DFT results

According to vdW-DF-cx, the (11-20) surface of Nb4V2Mo3 (P-3m1) (6.7 Å film) (remark: doubtful) has a density of states within about 0.2 eV of the Fermi energy of 1.321 states/eV per atom.